Simulation summary

formula  method  remark  E<sub>ad</sub>, free-atom reference (negative for exothermic adsorption) [eV]
Rh adatom on bare TaC(100)  rev-vdW-DF2  the same calculation in r2SCAN+rVV10 missed its lab check on metal adatoms  -5.183
Al/Ir(111) (single adatom)  r²SCAN+rVV10  this method missed its lab check on metal adatoms  -4.766
a single Mn adatom on bare β-Si3N4(0001)  DFT-PBEsol  the same calculation in r2SCAN+rVV10 missed its lab check on metal adatoms; the surface is metastable, as it has a lower form  -4.788
one Ru atom adsorbed on two W monolayers grown pseudomorphically on Mo(110)  DFT-PBEsol  the same calculation in r2SCAN+rVV10 missed its lab check on metal adatoms; the added element's arrangement is assumed  -7.464
Mg/Cu(100) (single adatom)  RPBE  the same calculation in r2SCAN+rVV10 missed its lab check on metal adatoms  -1.340
a single Mg adatom on graphene  r²SCAN+rVV10  this method missed its lab check on metal adatoms  -0.140
a single Mo adatom on Si(100)-(2×1), with one H on each dimer atom  DFT-PBEsol  the same calculation in r2SCAN+rVV10 missed its lab check on metal adatoms; the adatom is metastable, as it's lower once it enters or rearranges the surface; it lies within the top layers, so is no ordinary adatom  -4.081
single Al atom adsorbed on the pristine β-Mo<sub>2</sub>N(001) surface  rev-vdW-DF2  the same calculation in r2SCAN+rVV10 missed its lab check on metal adatoms  -3.769
single W adatom on one pseudomorphic layer of Ir grown on Ru(0001)  r²SCAN+rVV10  this method missed its lab check on metal adatoms; the added element's arrangement is assumed  -6.559
one Co adatom on Co(0001) with substitutional In at x = 0.25 in the first atomic layer  RPBE  the same calculation in r2SCAN+rVV10 missed its lab check on metal adatoms; the adatom is metastable, as it's lower once it enters or rearranges the surface; the added element's arrangement is assumed  -3.456
single Ru adatom on θ-TaN(0001), with a full layer of NH in the places of the next N  r²SCAN+rVV10  this method missed its lab check on metal adatoms; the adatom is metastable, as it's lower once it enters or rearranges the surface; it has partly or wholly broken a bond of the surface; the program warned about an electronic state; the slab's magnetism may be an artefact; an idealized termination  -3.137
O/Ni(111) (single adatom)  RPBE  not checked against measurements  -5.006
Ti/Al(111) (single adatom)  DFT-PBEsol  the same calculation in r2SCAN+rVV10 missed its lab check on metal adatoms  -3.709
Ru/Au(100) (single adatom)  RPBE  the same calculation in r2SCAN+rVV10 missed its lab check on metal adatoms; the adatom is metastable, as it's lower once it enters or rearranges the surface  -3.262
Pt/Rh(100) (single adatom)  r²SCAN+rVV10  this method missed its lab check on metal adatoms; the program warned about an electronic state  -5.734
H adatom on bare TiN(100)  RPBE  not checked against measurements; the program warned about an electronic state  -1.966
a single Fe adatom on monolayer MoS2  rev-vdW-DF2  the same calculation in r2SCAN+rVV10 missed its lab check on metal adatoms  -2.283
a single W adatom on Ta(110) with Si in a quarter of its top layer  r²SCAN+rVV10  this method missed its lab check on metal adatoms; the adatom is metastable, as it's lower once it enters or rearranges the surface; the added element's arrangement is assumed  -6.824
a single Ce adatom on Ag(111)  RPBE  the same calculation in r2SCAN+rVV10 missed its lab check on metal adatoms  -2.619
one W atom adsorbed on the bare (0001) surface of α-Al<sub>2</sub>O<sub>3</sub>  DFT-PBEsol  the same calculation in r2SCAN+rVV10 missed its lab check on metal adatoms  -2.546
Ta/Pt(111) (single adatom)  r²SCAN+rVV10  this method missed its lab check on metal adatoms; the program warned about an electronic state  -8.315
Mo/Ti(0001) (single adatom)  DFT-PBEsol  the same calculation in r2SCAN+rVV10 missed its lab check on metal adatoms; the program warned about an electronic state; functionals disagree on its spin  -5.591
single copper adatom on W(110) whose surface layer is a quarter Ge  DFT-PBEsol  the same calculation in r2SCAN+rVV10 missed its lab check on metal adatoms; the added element's arrangement is assumed  -3.634